Calculated properties

Task: estimate the RPBE//rev-vdW-DF2 result for an adlayer of MeCp on Al/Sc-terminated Al3Sc(111) (slab area 1.16 × 10⁻¹⁴ cm² per cell) (remark: not checked against measurements).
Answer: mean energy of formation per adsorbate from CH₄(g) and H₂(g) at 0.9 per nm² 6.64 eV, mean energy of formation per adsorbate from CH₄(g) and H₂(g) at 1.7 per nm² 6.79 eV and mean energy of formation per adsorbate from CH₄(g) and H₂(g) at 2.6 per nm² 7.01 eV